PBEsol run on AuCd-type MoPt(001) surface, 9.8 Å film finished: mean nearest-neighbor separation = 2.691 Å, film thickness t from the outermost nuclear positions = 7.918 Å, shortest interatomic distance = 2.675 Å
PBEsol run on rocksalt hafnium nitride, neutral B interstitial (B_{i}), 32-atom cell finished: D(E) averaged from about 0.4 eV below to about 0.4 eV above E_F = 0.259 states/eV per atom